DFT results

The (100) surface of RuAl2 (space group I4/mmm) (15.6 Å film) was studied in r2SCAN+rVV10, where its work function equals 4.48 eV. Within vdW-DF-cx, an isolated sheet of ordered Zr<sub>0.5</sub>Ti<sub>0.5</sub>Te<sub>2</sub> (space group P2/m, No. 10) (2L) is found to have a work function of 4.93 eV. Within PBEsol, a (11-20) film of Li (about 8 Å thick, with Ag for the outermost Li) is found to have a work function of 4.11 eV. Within r²SCAN, a (100)-oriented surface of IrPtGeSi (space group Pmn2<sub>1</sub>, No. 31) (thickness t = 7.2 Å) is found to have a work function of 4.91 eV. A (001)-oriented surface of LaNiSi<sub>2</sub> (space group Cmcm, No. 63) (thickness t = 8.2 Å) was studied in WC, where its work function equals 3.84 eV. Within WC, the neutral V<sub>Sb</sub> defect in a sheet of antimony telluride (supercell size: 35 atoms) (remark: doubtful) is found to have a work function of 5.11 eV. In the lab, Cr (Im-3m) shows a work function of 4.44 eV (photoelectric). Within PBE, a (110)-oriented surface of alpha-chromium (thickness t = 8.0 Å) (remark: doubtful) is found to have a work function of 3.92 eV. Within PBEsol, a (100)-oriented surface of IrPdSi<sub>2</sub> (space group Pmn2<sub>1</sub>, No. 31) (thickness t = 3.5 Å) is found to have a work function of 4.66 eV. A (100)-oriented surface of dimanganese antimonide (space group P4/nmm, No. 129) (thickness t = 7.7 Å) was studied in PBEsol (remark: not the ground state), where its work function equals 4.29 eV. Within r²SCAN, a (010)-oriented surface of W<sub>3</sub>Ge<sub>2</sub>Si<sub>4</sub> (space group C2/m, No. 12) (thickness t = 9.2 Å) is found to have a work function of 4.43 eV. A (10-10)-oriented surface of PdNi (space group R-3m, No. 166) (thickness t = 5.4 Å) was studied in PW91, where its work function equals 4.71 eV. Within PBE, a (110)-oriented slab of titanium nitride (about 8 Å thick, with hafnium in place of the outermost titanium) is found to have a work function of 3.64 eV. An isolated sheet of PtAsBr (space group P3m1, No. 156) (4L) was studied in optB88-vdW (remark: doubtful), where its work function equals 5.57 eV. The (10-10) surface of RhB (space group P63/mmc) (11.6 Å film) was studied in PBE, where its work function equals 4.40 eV. The Cd<sub>Bi</sub> defect in a sheet of BiSbSeTe<sub>2</sub> (site fraction 1/4) was studied in HSEsol (remark: doubtful), where its work function equals 5.42 eV. The Bi<sub>Te</sub> defect (site 2 of 3) in a sheet of ordered Sb<sub>2</sub>Se<sub>1.5</sub>Te<sub>1.5</sub> (16.7% Bi doping) was studied in r2SCAN+D3(BJ) (remark: doubtful), where its work function equals 4.91 eV. A (11-20)-oriented surface of CaSiGe (space group R3m, No. 160) (thickness t = 7.8 Å) was studied in LDA, where its work function equals 3.40 eV. A (0001)-oriented surface of La<sub>3</sub>Sc (space group P6<sub>3</sub>/mmc, No. 194) (thickness t = 14.2 Å) was studied in LDA, where its work function equals 3.47 eV. Within PBE, a (110)-oriented surface of CoNiSnSi (space group P4mm, No. 99) (thickness t = 9.1 Å) is found to have a work function of 4.42 eV. The Cd<sub>In</sub> defect in a sheet of ordered In<sub>0.5</sub>Ga<sub>0.5</sub>S<sub>0.5</sub>Se<sub>0.5</sub> (site fraction 1/9) was studied in PBEsol (remark: doubtful), where its work function equals 6.06 eV. Within rVV10, the (010) surface of HfZrTiN3 (space group Imm2) (8.9 Å film) is found to have a work function of 2.75 eV. Within PBE, a (010)-oriented surface of PdNiGe<sub>2</sub> (space group Pmn2<sub>1</sub>, No. 31) (thickness t = 11.2 Å) is found to have a work function of 4.29 eV. Within LDA, the Sn<sub>Ge</sub> defect in a sheet of Al<sub>2</sub>PbGeI<sub>2</sub> (site fraction 1/4) (remark: doubtful) is found to have a work function of 4.30 eV. A (001)-oriented surface of rutile-type iridium oxide (thickness t = 7.9 Å) was studied in PBE, where its work function equals 4.95 eV.